CePt2Zn3 [P6/mmm, no. 191], -3% biaxial strain in the (0001) plane by PBEsol -> theoretical electronic band gap 0.00 eV
C2I4O2Pt2 [C2/c, no. 15], -2.25% biaxial strain in the (001) plane, other dimensions held by r2SCAN -> theoretical electronic band gap 1.81 eV
In2B2Al3Sb7 [R3m] by PET-OMat-S (machine-learned potential) (remark: without LO-TO splitting) -> maximum zone-center phonon frequency (no LO-TO splitting) 538 cm⁻¹
FeCo3Pd [P1, no. 1], P1 order by MACE-MPA-0 (machine-learned potential) -> relative energy E_rel (reference: Cm ordering) -6.352 meV atom⁻¹
Ba2HfO4 [I4/mmm, no. 139], at 15 GPa by PBEsol -> G_VRH 66.18 GPa, modulus of elasticity (Hill average) 178.0 GPa, elastic modulus C11 364.7 GPa, elastic modulus C12 100.3 GPa, elastic modulus C13 113.8 GPa, elastic modulus C44 31.98 GPa
BeMnS2 [I-42d, no. 122], at 4.5 GPa by PBEsol -> onset of the high-absorption region (α ≥ 10/μm) 1.727 eV, optical reflectivity at a wavelength of 589 nm 35.30 %, index of refraction at 589 nm 3.383, imaginary refractive index (589 nm) 1.306, index of refraction at 193 nm 2.091, imaginary refractive index (193 nm) 1.206
La2Au2AlInGa4 [Pmm2] by PBEsol -> θD from elastic constants 269.4 K
PbMg2Se2Te [P3m1, no. 156] by PBEsol -> average volume per atom 24.6 Å^3/atom
RbTaI6 [R-3m, no. 166] by HSE06 -> ΔEf -0.89 eV/atom
TiMnCo6 [P4/mmm, no. 123] by MACE-MPA-0 (machine-learned potential) (remark: without LO-TO splitting) -> maximum zone-center phonon frequency (no LO-TO splitting) 249 cm⁻¹
CsRbCaH4 [Cmcm, no. 63] by r2SCAN -> theoretical electronic band gap 3.56 eV
NiCo2 [Fd-3m, no. 227], on the lattice of RhCo2 by PBEsol -> incompressibility 154 GPa
RuPtNi4 [C2/m, no. 12] by MACE-MPA-0 (machine-learned potential) -> ΔEf 0.03 eV/atom
Y2Co5P2 [P4/mmm], +1.5% biaxial strain in the (001) plane by PBEsol -> DOS within ~0.2 eV of EF 0.658 states/eV per atom, spin polarisation near the Fermi level -34.43 %, largest local spin magnetic moment μ_spin 0.470 μB, E(ε) − E(0) 4.774 meV atom⁻¹, avg. in-plane stress (+ = tension) 3.699 GPa
FeSn4 [P4/mcc] by MACE-MPA-0 (machine-learned potential) -> ΔEf 0.06 eV/atom
CaCu5-type YCo5, +1% uniaxial strain along [11-20] by SevenNet-0 (machine-learned potential) -> E(ε) − E(0) 0.466 meV atom⁻¹, σ (uniaxial, tension positive) 1.071 GPa
CO2-III [Cmce, no. 64] by HISS -> theoretical electronic band gap 9.33 eV
Fe3CoPd2Ni6 [P4mm, no. 99] by r2SCAN -> net magnetization 1.35 μ_B/atom
MnV5B8 [C2], -1.5% biaxial strain in the (100) plane by PBEsol -> net magnetization 0.00 μ_B/atom
FePtNiSi3 [Pmm2, no. 25] by PET-OMat-S (machine-learned potential) -> lowest zone-center optical phonon frequency (negative if imaginary) 106.6 cm⁻¹
CaLaPd2As2 [P-3m1] by PBEsol -> average volume per atom 21.3 Å^3/atom
CdZn5SSe5 [P3m1, no. 156], -2.4% uniaxial strain along [11-20] by r2SCAN -> effective mass of electrons 0.13 m_0
UPtSn [F-43m, no. 216] by r2SCAN -> DOS within ~0.2 eV of EF 2.271 states/eV per atom, mean Fermi velocity ⟨vF⟩ 0.694 10⁵ m/s, spin polarisation near the Fermi level 95.81 %, largest local spin magnetic moment μ_spin 1.978 μB
IrAuS4 [P2/m, no. 10], +1.5% biaxial strain in the (001) plane by r2SCAN -> E(ε) − E(0) 5.326 meV atom⁻¹, avg. in-plane stress (+ = tension) 2.933 GPa
TiFe3Al2 [P4/mmm, no. 123], -2.4% biaxial strain in the (001) plane by EAM (force field) (remark: doubtful: it relaxed to a cell whose proportions differ from the given one's by over 8%) -> E(ε) − E(0) -2.852 meV atom⁻¹, avg. in-plane stress (+ = tension) 3.968 GPa
ordered TiTa0.5Nb0.5O4 [Pnc2, no. 30], at 12 GPa by r2SCAN -> a 4.863 Å, b-axis lattice constant 4.478 Å, lattice constant c 11.59 Å, density 6.548 g cm⁻³, mean nearest-neighbor separation 1.953 Å, average Ti-site bond length (6 nearest neighbors) 1.982 Å
MgZrZn [P4/nmm, no. 129], on the lattice of MgZrAg by rev-vdW-DF2 -> DOS within ~0.2 eV of EF 0.694 states/eV per atom
Ti2NbCu6Al3 [P4/mmm], -0.5% biaxial strain in the (001) plane by PET-OMat-S (machine-learned potential) -> average volume per atom 13.9 Å^3/atom
ordered Mg0.25Hg0.75S0.5Se0.5 [R3m, no. 160], +2% biaxial strain in the (0001) plane by PBEsol -> average volume per atom 27.0 Å^3/atom
W2TiMoTe8 [P3m1, no. 156], +0.8% uniaxial strain along [1-100] by r²SCAN+rVV10 -> average lateral strain -0.181 %
Mo12Co3Ir [Fm-3] by r2SCAN -> net magnetization 0.43 μ_B/atom
Ga8TeSe4S3 [P3m1], -0.8% biaxial strain in the (0001) plane by r²SCAN+D3(BJ) -> theoretical electronic band gap 0.66 eV